First-principles data

HSE run on elemental silicon (Si), v_Si-Ga_Si, charge 0, spin 1/2, about Cs symmetry, nucleus: Si with 4 Si at 2.36 Å, 3.83 Å from the atom with the most spin (remark: the isotropic part lacks core polarization) finished: Fermi-contact hyperfine coupling a for silicon-29 = -25.2 MHz, b(²⁹Si) (A∥ = a + 2b) = -4.28 MHz